Simulation summary

According to r²SCAN, AlGaS3 in R32 has an elastic stiffness constant C13 of 56.47 GPa, an elastic stiffness constant C33 of 183.3 GPa, an elastic stiffness constant C44 of 36.95 GPa, a polycrystalline Poisson's ratio ν (Hill average) of 0.303, a polycrystalline P-wave velocity of 6.748 km/s and a speed of sound (shear waves, polycrystal) of 3.589 km/s.

According to r²SCAN, ScAlPAs in R3m has a conduction-band effective mass of 1.69 m0.

According to r²SCAN, AlScN2 in P-4m2 (at 8 GPa) has a lowest q = 0 optical phonon frequency ν_opt (minus sign if imaginary) of 278.5 1/cm, a κ_l,avg (300 K) of 97.67 W/m-K, a lattice thermal conductivity κ_⊥ (normal to c) at 300 K of 116.0 W/m-K, a phonon thermal conductivity along the c-axis at 300 K of 60.93 W/m-K and a direction-averaged lattice contribution to the thermal conductivity at 300 K with every element isotopically pure of 97.75 W/m-K.

According to WC, GaPdSc in P-6m2 has an electronic DOS in a window of about ±0.2 eV centered on the Fermi energy of 0.578 states/eV per atom and a Fermi velocity averaged over the Fermi surface of 4.460 10⁵ m/s.

At the PET-OMAD-S (machine-learned potential) level, CdInPS in R3m (-1.2% uniaxial strain along [0001]) shows a mean atomic volume of 25.0 Å³/atom.

At the r²SCAN level, LaFeIrSi2 in I-4m2 shows a mean atomic volume of 17.0 Å³/atom.

According to GGA-PBEsol, Cu2Ni3Y in P6/mmm (+0.75% (0001) biaxial strain) has a lowest q = 0 optical phonon frequency ν_opt (minus sign if imaginary) of 64.50 1/cm.

At the MACE-MPA-0 (machine-learned potential) level, V5Ga in P2/m shows a mean atomic volume of 13.5 Å³/atom.